C22H18Cl4O4 (C2/m) by r2SCAN+rVV10 -> distance to the next valence band 1.04 eV
MgHgSn<sub>2</sub>P<sub>4</sub> (I-4, tetragonal) by r2SCAN+rVV10 -> distance to the next valence band 0.00 eV
Ra<sub>3</sub>SrBi<sub>2</sub>O<sub>9</sub> (P-3m1, trigonal) by r²SCAN -> distance to the next valence band 0.00 eV
KAlSe<sub>2</sub> (C2/c, monoclinic) by r2SCAN+rVV10 -> distance to the next valence band 0.25 eV
LaCuO2 (P63/mmc) by r²SCAN -> distance to the next valence band 0.00 eV
KCdZn2(BO3)2F (P-31c) by r²SCAN -> distance to the next valence band 0.00 eV
C10H13BrO2 (P21) by r2SCAN+rVV10 -> distance to the next valence band 0.00 eV
Al<sub>2</sub>Te<sub>5</sub> (I4/m, tetragonal) by r2SCAN+rVV10 -> distance to the next valence band 0.23 eV
KCdZnBr<sub>5</sub> (C2/c, monoclinic) by r2SCAN+rVV10 -> distance to the next valence band 0.01 eV
C<sub>19</sub>H<sub>16</sub>N<sub>4</sub>O (Cc, monoclinic) by r2SCAN+rVV10 -> distance to the next valence band 0.01 eV
RaCa6O(PO4)4 (R-3m) by r²SCAN -> distance to the next valence band 0.00 eV
La<sub>5</sub>O<sub>4</sub>(SeO<sub>3</sub>)<sub>2</sub>Br<sub>3</sub> (C2/m, monoclinic) by r²SCAN -> distance to the next valence band 0.02 eV